First-principles data

| formula | space group | functional | formation energy from the elements [eV atom⁻¹] |
|---|---|---|---|
| SrRh2 | P63/mmc | MACE-MPA-0 (machine-learned potential) | -0.24 |